Computed values

r2SCAN meta-GGA gives an O atom (bonded to 2 In, 1 Ga and 1 Zn; 2.73 Å from the defect) at an O vacancy holding one H (charge -1; as H on metal; the missing O was bonded to 1 In, 2 Ga and 1 Zn; nearest metals Zn at 2.1 Å, In at 2.2 Å, Ga at 2.2 Å, Ga at 2.8 Å and Zn at 3.1 Å) in amorphous mixed oxide of indium, gallium and zinc in the atomic proportions 1:4:1 (remark: not checked against measurements; a learned potential made the glass; it may ionize in a larger cell; metals trap two of the electrons, and in HSE06 such forms are almost never as stable as charge +1; without the cell's charged background, about 0.2 eV higher per unit of positive charge; with the core hole its sign may differ) an O 1s XPS binding energy shift (initial-state approximation) referenced to the mean of all O sites in the defect-free film of -0.59 eV and an O 1s binding energy shift without final-state effects, relative to the same atom in the absence of the defect of -0.30 eV. LAK on r²SCAN geometries predicts that an O atom (bonded to 3 In at 2.07 to 2.15 Å) in amorphous mixed oxide of indium, gallium and zinc in the atomic proportions 3:1:1 (defect-free, quenched sample 6) (remark: such values missed their lab check; a learned potential made the glass) has a ¹⁷O quadrupole coupling constant (C_Q) of 5.03 MHz.